First-principles data

formula	symmetry	system	functional	computed band gap [eV]
ScIrGa2	Cmcm	at 6 GPa	HSE06	0.00
Ti3MoAl4	#12	-	HISS	0.00
MgGa2Si2	#139	-	HSE06	0.00
ZrTaAlC	P-3m1	-	r²SCAN	0.00